Simulation summary

1. cubic TiRu(100) grown on orthorhombic AuSn4(010): r²SCAN+rVV10 work of separation 3.44 J/m², shortest distance across 2.70 Å, contact potential -0.38 eV